Calculations on Co3NiAg2Al15 [Cm] with SOGGA11 (remark: doubtful: it includes the strain energy of another functional's geometry) yield a mixing enthalpy with respect to R3m CoNiAl5 and R3m CoAgAl5 of 9.042 meV per atom.